According to r²SCAN, Y3RuN in Cmcm, #63 has a bulk modulus of 102 GPa.

According to r²SCAN, La2AgN in Cmcm, #63 has a field gradient Vzz (Ag) of -12.0 ×10²¹ V/m², a field gradient's asymmetry (Ag) of 0.92, a field gradient Vzz (N) of -0.44 ×10²¹ V/m², a field gradient's asymmetry (N) of 0.14, a quadrupole coupling size (N) of 0.218 MHz and a highest NQR line (N) of 0.171 MHz.

At the r²SCAN level, FeNi12Sb3 in P4/mmm, #123 shows an electrons per atom (filled shells, Fe 3d) of 6.5, a band centre from the Fermi level (filled shells, Fe 3d) of -3.89 eV, an electrons per atom (filled shells, Ni 3d) of 8.9, a band centre from the Fermi level (filled shells, Ni 3d) of -2.17 eV, an electrons per atom (filled shells, Sb 5s) of 1.6 and a band centre from the Fermi level (filled shells, Sb 5s) of -11.13 eV.

According to r2SCAN+rVV10, C10H6Cl6HgN2 in P-4b2, #117 has a calculated least direct gap slope with log volume of 2.00 eV and a hydrostatic bulk modulus of 14.2 GPa.

According to r2SCAN+U, CaTiO(PO4) in C2/c, #15 has a bulk over shear modulus of 2.94, a longitudinal sound speed of 6.88 km/s, a transverse sound speed of 3.33 km/s, a mean sound speed of 3.74 km/s, a Debye temperature of 490 K and a minimum lattice thermal conductivity of 1.5 W/(m K).

At the r2SCAN+U level, BaSr2CoO5 in I4/mcm, #140 shows a mean electron effective mass of 13.00 m_e.

According to r2SCAN+U, Li2CuCoF6 in P21/c, #14 has a largest spin moment within a sphere of 2.62 μB, a mean spin splitting in the top 1 eV of filled states of 0.011 eV, a mean spin splitting in the bottom 1 eV of empty states of 0.005 eV and a best other order less best altermagnet of 0.1 meV per magnetic atom.

According to r²SCAN, FeCoIrAl in F-43m, #216 has a states at the Fermi level per eV per atom of its element (Fe 3d) of 0.048, a states at the Fermi level per eV per atom of its element (Co 3d) of 0.093, a states at the Fermi level per eV per atom of its element (Ir 5d) of 0.18 and a states at the Fermi level per eV per atom of its element (Al 3p) of 0.14.